{"compound": "Ru2EuGe2", "space_group": "Fddd, orthorhombic", "method": "r2SCAN meta-GGA", "G [GPa]": 40, "elastic modulus [GPa]": 108}
{"compound": "VZnTlO4", "space_group": "Cc, monoclinic", "method": "r2SCAN meta-GGA", "G [GPa]": 18, "elastic modulus [GPa]": 47}
{"compound": "In2BiCsO6", "space_group": "P6_3/m, hexagonal", "method": "r2SCAN meta-GGA", "G [GPa]": 21, "elastic modulus [GPa]": 56}
{"compound": "ZnCo2Fe", "space_group": "Fm-3m, cubic", "method": "r2SCAN meta-GGA", "G [GPa]": 69.8, "elastic modulus [GPa]": 185}
{"compound": "CoNi3Ge3Sb", "space_group": "Pm", "method": "r2SCAN meta-GGA", "G [GPa]": 62, "elastic modulus [GPa]": 162}
{"compound": "O3-NaCoO2", "space_group": "R-3m", "method": "r2SCAN+U", "G [GPa]": 106.8, "elastic modulus [GPa]": 262}
{"compound": "Ga(SO4)F", "space_group": "Cm", "method": "r2SCAN+rVV10", "G [GPa]": 23, "elastic modulus [GPa]": 61}
{"compound": "W3B8", "space_group": "Fmmm, orthorhombic", "method": "r2SCAN meta-GGA", "G [GPa]": 229, "elastic modulus [GPa]": 551}
{"compound": "Re2CoB2", "space_group": "Immm", "method": "r2SCAN meta-GGA", "G [GPa]": 172.2, "elastic modulus [GPa]": 449}
{"compound": "Ni2EuP2", "space_group": "I4/mmm, tetragonal", "method": "r2SCAN meta-GGA", "G [GPa]": 78, "elastic modulus [GPa]": 191}
{"compound": "NiW2B2", "space_group": "Immm, orthorhombic", "method": "r2SCAN meta-GGA", "G [GPa]": 209.6, "elastic modulus [GPa]": 524}
{"compound": "MgY2Ge2", "space_group": "P4/mbm, tetragonal", "method": "r2SCAN meta-GGA", "G [GPa]": 61, "elastic modulus [GPa]": 146}